crystal	space group	method	E_form [eV atom⁻¹]
TlMgLa	P-62m	r²SCAN	-0.48
Co5CrP	P4/mmm	r²SCAN	-0.01
Ba2PdGaAl6	R-3m	r²SCAN	-0.39
ErNdSe3	Cmcm	r2SCAN+rVV10	-2.22
Sn3V4Nb2C3	C2/c	r²SCAN	-0.40
AcCsF4	P4/mmm	r²SCAN	-4.00
Sn5Cu6Yb3	Immm	r²SCAN	-0.37
Co5Hf2B4	Fmmm	r²SCAN	-0.47
Sn4NaKCs2	Cmcm	r²SCAN	-0.36
YbLiBO3	P21/c	r²SCAN	-2.80
RhBr2Cl	Fddd	r2SCAN+rVV10	-0.69
Th3NpN6	R-3	r²SCAN	-1.75
Pt2Pd2IrFe2	C2/m	r²SCAN	-0.13
IrCu2Ba2O6	C2/m	r2SCAN+U	-1.67
Nb2MnSi3	P63/mmc	r²SCAN	-0.52
YLaSb2	R-3m	r2SCAN+rVV10	-1.46
C12H14Cl4CuF2N2	P21/c	r2SCAN+rVV10	-0.37
TiFeMgO4	P41	r2SCAN+U	-2.71
ThP7	P212121	r²SCAN	-0.46
Zn3Mg3Y2	R3m	r²SCAN	-0.29
PbBa4F10	I4/mmm	r²SCAN	-3.85
Sn3Nb12Ta	Pmmm	r²SCAN	-0.20
Pd8La2As	Amm2	r²SCAN	-0.76
CuGa2Te3I	Cm	r2SCAN+rVV10	-0.37